[r2SCAN] amorphous InGaZnO4 (cooled at 270 K/ps), O atom (bonded to 2 In, 1 Ga and 1 Zn; 2.89 Å from the defect) at an O vacancy holding one H (charge +1; as H on metal; the missing O was bonded to 2 In, 1 Ga and 1 Zn; nearest metals In at 2.0 Å, Zn at 2.2 Å, In at 2.8 Å, Ga at 3.3 Å and Ga at 3.5 Å) (remark: not checked against measurements; a learned potential made the glass; includes a lasting rearrangement of the glass; without the cell's charged background, about 0.2 eV higher per unit of positive charge; with the core hole its sign may differ): initial-state contribution to the O 1s binding energy shift from the average over O atoms in the defect-free film = 0.50 eV, initial-state O 1s core-level binding energy shift relative to the same atom in the defect-free structure = -0.14 eV